DFT results

When Cd2TeSe (R3m) is calculated with r2SCAN+rVV10, the calculated density is 5.70 g/cc, the energy relative to competing phases is 19 meV per atom and the E_coh is 2.57 eV atom⁻¹.
We ran r2SCAN on Y8HfN11 (Cmm2) and found that its calculated density is 5.99 g/cc, its E_coh is 6.29 eV atom⁻¹ and its total density of states (TDOS) at EF is 0.095 per eV per atom.
We ran r2SCAN on LiTaB3 (P6/mmm) (NSP calculation) and found that its calculated density is 6.99 g/cc, its E_coh is 6.16 eV atom⁻¹ and its total density of states (TDOS) at EF is 0.207 per eV per atom.
We ran r2SCAN on Ti3Au2Al4 (I4/mmm) and found that its calculated density is 7.35 g/cc, its energy relative to competing phases is 134 meV per atom, its E_coh is 4.30 eV atom⁻¹ and its total density of states (TDOS) at EF is 0.53 per eV per atom.
We ran r2SCAN on La6IrO12 (R-3) and found that its calculated density is 6.64 g/cc, its energy relative to competing phases is -12 meV per atom and its E_coh is 6.54 eV atom⁻¹.
When CaAuSb (P63/mmc) is calculated with r2SCAN, the calculated density is 7.75 g/cc, the E_coh is 3.60 eV atom⁻¹ and the total density of states (TDOS) at EF is 0.035 per eV per atom.
When Ta6C5Te (P-3m1) is calculated with r2SCAN, the calculated density is 13.98 g/cc, the E_coh is 7.90 eV atom⁻¹ and the total density of states (TDOS) at EF is 0.276 per eV per atom.
We ran r2SCAN+rVV10 on Mg4AsTe2I (I-42m) and found that its calculated density is 3.56 g/cc and its E_coh is 3.01 eV atom⁻¹.